DFT results

Q: What does PBE give for the (11-20) face of SiGe (R-3m) (4.0 Å film, hydrogen-capped)?
A: The film thickness t between the outermost non-hydrogen atom centers is 1.957 angstrom and the shortest distance between non-H atoms is 2.351 angstrom.